Simulation summary

Formula  Space group  Case  Method  Remark  Result
Ba4ZrAs4  P42/nmc  (110) surface  the study of adsorption in HSE06 (starting from r2SCAN+rVV10's structures)  -  oxygen adsorption energy calculated with the HSE06 hybrid functional 0.22 eV; sulfur adsorption energy calculated with the HSE06 hybrid functional -0.75 eV; ΔΔE_ads(O − S) from HSE06 hybrid DFT 0.97 eV
Sc2Ta3Hg2C4  R-3m  (0001) surface  the study of adsorption in HSE06 (starting from r2SCAN's structures)  -  oxygen adsorption energy calculated with the HSE06 hybrid functional 2.02 eV
AgNb₃  C2/m, monoclinic  (001)-oriented surface  the study of adsorption in HSE06 (starting from r2SCAN's structures)  on one of two sides that nearly tie  oxygen adsorption energy calculated with the HSE06 hybrid functional 2.24 eV
AlHg₂Pd₂  Cmmm, orthorhombic  (010)-oriented surface  the study of adsorption in HSE06 (starting from r2SCAN's structures)  -  oxygen adsorption energy calculated with the HSE06 hybrid functional 2.47 eV
AgBiS₂  Fd3̄m, cubic  (100)-oriented surface  the study of adsorption in HSE06 (starting from r2SCAN+rVV10's structures)  -  oxygen adsorption energy calculated with the HSE06 hybrid functional 1.98 eV; sulfur adsorption energy calculated with the HSE06 hybrid functional 0.79 eV; ΔΔE_ads(O − S) from HSE06 hybrid DFT 1.19 eV
Cd₂In₂Te₅  C2, monoclinic  (403̄)-oriented surface  the study of adsorption in HSE06 (starting from r2SCAN+rVV10's structures)  -  oxygen adsorption energy calculated with the HSE06 hybrid functional 2.02 eV; sulfur adsorption energy calculated with the HSE06 hybrid functional 0.50 eV; ΔΔE_ads(O − S) from HSE06 hybrid DFT 1.52 eV
Au₃C₂Ti₃  R3̄m, rhombohedral  (0001)-oriented surface  the study of adsorption in HSE06 (starting from r2SCAN's structures)  -  oxygen adsorption energy calculated with the HSE06 hybrid functional 3.03 eV
Ag2CdSnSe2S2  Pc  (010) surface  the study of adsorption in HSE06 (starting from r2SCAN+rVV10's structures)  -  oxygen adsorption energy calculated with the HSE06 hybrid functional 2.51 eV; sulfur adsorption energy calculated with the HSE06 hybrid functional 0.94 eV; ΔΔE_ads(O − S) from HSE06 hybrid DFT 1.57 eV
L10 AuCu  -  (101)-oriented surface  the study of adsorption in HSE06 (starting from r2SCAN's structures)  -  oxygen adsorption energy calculated with the HSE06 hybrid functional 2.15 eV; E_ads of OH (HSE06) 0.82 eV; HSE06-calculated ΔE_O* − ΔE_OH* 1.34 eV
KHf3TaC3S2  R3m  (0001) surface  the study of adsorption in HSE06 (starting from r2SCAN's structures)  on one of two sides that nearly tie  oxygen adsorption energy calculated with the HSE06 hybrid functional 2.05 eV
Au₄Y  I4/m, tetragonal  (121)-oriented surface  the study of adsorption in HSE06 (starting from r2SCAN's structures)  -  oxygen adsorption energy calculated with the HSE06 hybrid functional 0.78 eV
Cd3ZnTe4  I-42m  (102) surface  the study of adsorption in HSE06 (starting from r2SCAN+rVV10's structures)  -  oxygen adsorption energy calculated with the HSE06 hybrid functional 2.10 eV; sulfur adsorption energy calculated with the HSE06 hybrid functional 0.80 eV; ΔΔE_ads(O − S) from HSE06 hybrid DFT 1.30 eV